Simulation summary

Sc4Nb2C3Bi3 in C2/c by DFT-r2SCAN → resistivity–mean free path product along the worst axis 59.1 ×10⁻¹⁶ Ω m²
ZnSc4Se2S in P2/m by DFT-r2SCAN → real part ε$_1$ of the complex permittivity for 633 nm light -0.79, Im(ε) at 633 nm 10
Na$_5$Tm$_4$Si$_4$O$_{16}$F in I-4, no. 82 by DFT-r2SCAN → Tm 5d orbital occupancy per atom 1.2, Tm 5d-band center vs. VBM (occupied states) -2.81 eV, Si 3p orbital occupancy per atom 0.9, Si 3p-band center vs. VBM (occupied states) -3.62 eV, O 2p orbital occupancy per atom 5.1, O 2p-band center vs. VBM (occupied states) -2.01 eV
ZnCrPa$_2$O$_8$ in C2/m, no. 12 by DFT-r2SCAN → mean Bader atomic volume of zinc 10.5 Å3, mean Bader atomic volume of chromium 7.0 Å3, mean Bader atomic volume of protactinium 15.5 Å3, mean Bader atomic volume of oxygen 12.6 Å3
HfZnIn2 in P4/mmm by DFT-r2SCAN → resistivity–mean free path product along the worst axis 16.4 ×10⁻¹⁶ Ω m²
Na$_2$Bi$_2$PaSe$_6$ in C2/m, no. 12 by r2SCAN+rVV10 → hull distance 16 meV/atom, cohesive energy of the solid 3.82 eV atom⁻¹, density 6.18 g cm⁻³, formation energy with SOC -0.998 eV atom⁻¹
La2NiPdGe4 in Amm2 by DFT-r2SCAN → plasma frequency 4.13 eV, r.m.s. Fermi speed 5.58 ×10⁵ m/s, product of resistivity and mean free path 17.0 ×10⁻¹⁶ Ω m², minimum plasma frequency 2.83 eV, maximum Drude plasma frequency 4.65 eV, ρ × λ (best axis) 13.3 ×10⁻¹⁶ Ω m²
PbCd$_2$MnCl$_8$ in P2/m, no. 10 by DFT-HSE06 → maximum absolute site-projected moment within Mn spheres 4.50 μB